Computed values

HSE06 on r2SCAN geometries run on gallium(III) arsenide [F-43m, No. 216], Ge_As at the As core of the Lomer edge dislocation, Burgers vector 1/2⟨110⟩, line along ⟨110⟩, glide plane (001), core structure: 5/7 ring, one defect per 16.0 Å of line (remark: the same calculation in r2SCAN missed its lab check in Si; includes the potential of a charged line, which depends on the cell; the crystal between the cell's cores is strongly sheared) finished: defect–dislocation binding energy for q = -1, positive for attraction = 0.78 eV
DFT (r2SCAN) run on germanium [Fd-3m, No. 227], Si_Ge at the perfect screw dislocation, Burgers vector 1/2⟨110⟩, line along ⟨110⟩, core structure: glide set, reconstructed with a double period, one defect per 16.1 Å of line (remark: this method missed its lab check in Si; only the best place tried, as it's hardly bound or is repelled; the clean dislocation would itself be charged) finished: defect–dislocation binding energy for q = 0, positive for attraction = 0.02 eV